DFT results

Task: estimate the PBEsol result for a neutral arsenic monovacancy (V_As) (site 3 of 3) in Ca2NbNi3As4 [P-4m2, #115] (supercell size: 30 atoms, reference: pure elements).
Answer: E_f 3.91 eV

Q: What does r²SCAN+rVV10 give for a neutral scandium interstitial (Sc_i) in Sc6As5Se [C2/m, #12] (supercell size: 36 atoms, reference: pure elements) (remark: doubtful: it includes the strain energy of another functional's geometry)?
A: The E_f is 4.23 eV.

Q: What does PBEsol give for a neutral Hg vacancy in Tl2HgSiTe4 [I-42m] (32-atom cell, from the pure elements)?
A: The E_f is 1.46 eV.

Task: estimate the MS1 result for neutral antisite tantalum on the iron sublattice (Ta_Fe) in Ta6VFe [I4/mmm, #139] (supercell size: 32 atoms, reference: pure elements) (remark: doubtful: it includes the strain energy of another functional's geometry).
Answer: E_f 0.48 eV